Calculated properties

When TiNb2C2 (R-3m) is calculated with vdW-DF-cx, the density of states within about 0.2 eV of the Fermi energy is 0.288 states/eV per atom.
When Ta6GaSb (Pm-3) is calculated with r2SCAN meta-GGA, the density of states within about 0.2 eV of the Fermi energy is 1.112 states/eV per atom.
We ran r2SCAN meta-GGA on Y3CuZn2Al3 (P-62m) and found that its density of states within about 0.2 eV of the Fermi energy is 0.485 states/eV per atom.
We ran HSE06 hybrid DFT on SbTe2 (C2/m) and found that its density of states within about 0.2 eV of the Fermi energy is 0.374 states/eV per atom.
We ran OFR2 on TiTaN2 (Pmmn) and found that its density of states within about 0.2 eV of the Fermi energy is 0.392 states/eV per atom.
We ran DFT-LDA on HfZr3N (Pm-3m) and found that its density of states within about 0.2 eV of the Fermi energy is 0.791 states/eV per atom, its VRH shear modulus G is 83.90 GPa, its Hill-averaged Young's modulus is 213.4 GPa, its second-order elastic constant C11 is 251.1 GPa, its second-order elastic constant C12 is 108.0 GPa and its second-order elastic constant C44 is 93.33 GPa.
When Hf2GaSi3 (R-3m) is calculated with v2-sregTM, the density of states within about 0.2 eV of the Fermi energy is 0.497 states/eV per atom.
We ran DFT (PBEsol) on KSmSe2 (R-3m) (at 0.5 GPa) and found that its density of states within about 0.2 eV of the Fermi energy is 2.281 states/eV per atom, its avg. Fermi velocity vF is 0.524 10⁵ m/s, its spin polarization near the Fermi level is 99.99 % and its maximum local spin moment is 5.304 Bohr magnetons.
We ran OFR2 on WPt5 (P-62m) (at 6 GPa) and found that its density of states within about 0.2 eV of the Fermi energy is 1.054 states/eV per atom.
We ran vdW-DF3-opt1 on Ba2Cd3AgGe4 (C222) (remark: doubtful) and found that its density of states within about 0.2 eV of the Fermi energy is 0.202 states/eV per atom.
We ran WC on Pt (platinum) (Fm-3m) (-0.5% biaxial strain in the (110) plane) and found that its density of states within about 0.2 eV of the Fermi energy is 1.771 states/eV per atom, its avg. Fermi velocity vF is 4.355 10⁵ m/s, its direction-averaged ωp is 8.826 eV, its bulk resistivity × MFP, directional mean is 3.507 10⁻¹⁶ Ω m², its elastic strain energy is 0.665 meV/atom and its average in-plane stress (tensile positive) is -1.658 GPa. In experiments on unstrained Pt (Fm-3m), the plasma energy is 5.1 eV.
We ran DFT (PBEsol) on Ag2ZnGeTe4 (I-42m) and found that its density of states within about 0.2 eV of the Fermi energy is 0.133 states/eV per atom, its VRH shear modulus G is 15.52 GPa, its Hill-averaged Young's modulus is 42.11 GPa, its second-order elastic constant C11 is 60.71 GPa, its second-order elastic constant C12 is 40.88 GPa and its second-order elastic constant C13 is 43.22 GPa.
We ran optB88-vdW on Lu2Rh3Ge (R-3m) and found that its density of states within about 0.2 eV of the Fermi energy is 0.570 states/eV per atom.
We ran HSEsol+SOC on Pd3MgCu2 (P-3m1) (on the lattice of Pd3AgCu2) and found that its density of states within about 0.2 eV of the Fermi energy is 0.285 states/eV per atom.
When PdNi2Tl (P4/mmm) is calculated with rMS-RPBEl, the density of states within about 0.2 eV of the Fermi energy is 0.732 states/eV per atom, the avg. Fermi velocity vF is 2.866 10⁵ m/s, the spin polarization near the Fermi level is -64.48 % and the maximum local spin moment is 0.481 Bohr magnetons.
We ran DFT-LDA on IrRhCdGa (F-43m) and found that its density of states within about 0.2 eV of the Fermi energy is 0.303 states/eV per atom and its avg. Fermi velocity vF is 7.417 10⁵ m/s.
We ran DFT (PBEsol) on Ni3CuAl2 (P4/mmm) and found that its density of states within about 0.2 eV of the Fermi energy is 0.516 states/eV per atom, its second-order elastic constant C11 is 179.4 GPa, its second-order elastic constant C12 is 187.1 GPa, its second-order elastic constant C13 is 170.0 GPa, its second-order elastic constant C33 is 216.9 GPa and its second-order elastic constant C44 is 127.5 GPa.
We ran DFT (PBEsol) on Ba2InO4 (I4/mmm) (remark: doubtful: two programs disagree under PBEsol) and found that its density of states within about 0.2 eV of the Fermi energy is 1.064 states/eV per atom.
We ran HSE06 hybrid DFT on SrCaPt3Zn (R3m) (at 5 GPa) and found that its density of states within about 0.2 eV of the Fermi energy is 0.225 states/eV per atom.
When Al5GaSn (P4/mmm) is calculated with r2SCAN meta-GGA, the density of states within about 0.2 eV of the Fermi energy is 0.387 states/eV per atom.
We ran DFT-LDA on Co2N (dicobalt nitride) (Pnnm) and found that its density of states within about 0.2 eV of the Fermi energy is 0.863 states/eV per atom.
We ran HSE12 on B11 TiAu (P4/nmm) and found that its density of states within about 0.2 eV of the Fermi energy is 0.353 states/eV per atom and its avg. Fermi velocity vF is 6.306 10⁵ m/s.
When L12 NbIr3 (+3% uniaxial strain along [111], other dimensions held) is calculated with SCAN, the density of states within about 0.2 eV of the Fermi energy is 0.347 states/eV per atom, the avg. Fermi velocity vF is 6.344 10⁵ m/s, the elastic strain energy is 27.65 meV/atom and the axial stress under uniaxial loading (tensile positive) is 19.87 GPa.
When TiPtPdZn (I-4m2) is calculated with optB88-vdW, the density of states within about 0.2 eV of the Fermi energy is 0.626 states/eV per atom and the avg. Fermi velocity vF is 1.731 10⁵ m/s.
When Fe3PtNi2 (Cmmm) is calculated with r2SCAN meta-GGA, the density of states within about 0.2 eV of the Fermi energy is 0.590 states/eV per atom, the spin polarization near the Fermi level is -52.23 % and the maximum local spin moment is 3.109 Bohr magnetons.
When MgCdInBi (Pmmm) (-1.6% uniaxial strain along [001]) is calculated with DFT (PBEsol), the density of states within about 0.2 eV of the Fermi energy is 0.421 states/eV per atom, the avg. Fermi velocity vF is 9.266 10⁵ m/s, the elastic strain energy is 0.968 meV/atom and the axial stress under uniaxial loading (tensile positive) is -0.628 GPa.
When Pt2Al (Fm-3m) is calculated with HISS, the density of states within about 0.2 eV of the Fermi energy is 0.249 states/eV per atom and the avg. Fermi velocity vF is 11.63 10⁵ m/s.
When Ti2Mo3WC3 (P3m1) is calculated with DFT (PBEsol), the density of states within about 0.2 eV of the Fermi energy is 0.507 states/eV per atom, the VRH shear modulus G is 131.7 GPa, the Hill-averaged Young's modulus is 336.8 GPa, the second-order elastic constant C11 is 477.1 GPa, the second-order elastic constant C12 is 126.9 GPa and the second-order elastic constant C13 is 153.7 GPa.
We ran HSE06 hybrid DFT on Zr2NbVN4 (Pmm2) and found that its density of states within about 0.2 eV of the Fermi energy is 0.299 states/eV per atom.
We ran SOGGA on CdAgCu (I4mm) and found that its density of states within about 0.2 eV of the Fermi energy is 0.267 states/eV per atom.
We ran r2SCAN meta-GGA on YNi4In (F-43m) and found that its density of states within about 0.2 eV of the Fermi energy is 0.678 states/eV per atom, its direction-averaged ωp is 3.221 eV and its bulk resistivity × MFP, directional mean is 14.04 10⁻¹⁶ Ω m².
When ordered Sn0.25Ge0.75 (P3m1) is calculated with DFT (PBEsol), the density of states within about 0.2 eV of the Fermi energy is 0.099 states/eV per atom.